Simulation summary

2×1-reconstructed Si(001), otherwise Cl-terminated, reaction SiHCl3(g) → SiHCl2* + Cl* (dissociative adsorption) at the two atoms of one dimer (bare Si and bare Si), surface supercell of 2.36 nm² by transition-state theory on rev-vdW-DF2//r2SCAN+rVV10 (remark: r2SCAN+rVV10 missed its lab check on barriers) => log10[k(800 °C)/s⁻¹], starting from the adsorbed state 10.7, log10[k(1000 °C)/s⁻¹], starting from the adsorbed state 10.9
α-cristobalite SiO2(101) with 4.9 single silanols per nm², reaction O-HfCl3* + OH → O-HfCl2(OH)* + Cl (ligand's substitution by a radical; following O-H* + HfCl4 → O-HfCl3* + HCl; the grafted Hf is bonded to one O and one OH of the surface), 1.63 nm² cell by transition-state theory on RPBE//r2SCAN+rVV10 (remark: not checked against measurements; a lower path may exist; an electron probably moves on adsorption; the products lie above the transition state; the saddle may be that of another motion; the surface has already gained unpaired spins) => log10[k(100 °C)/s⁻¹], starting from the adsorbed state 4.4, log10[k(200 °C)/s⁻¹], starting from the adsorbed state 6.0, log10[k(300 °C)/s⁻¹], starting from the adsorbed state 7.0, log10[k(400 °C)/s⁻¹], starting from the adsorbed state 7.8
otherwise clean Si(001)-2×1, reaction Cl* + H* → HCl(g) (recombinative desorption) at facing atoms of two dimer rows (Ge-Cl and Ge-H), 2.36 nm² cell by transition-state theory on r2SCAN+rVV10 (remark: this method missed its lab check on barriers; a state with two lone dangling bonds may have a lower, spin-polarized form; the products lie above the transition state) => lg(k/s⁻¹) at 400 °C 2.7, lg(k/s⁻¹) at 600 °C 5.2, lg(k/s⁻¹) at 800 °C 6.8, lg(k/s⁻¹) at 1000 °C 7.8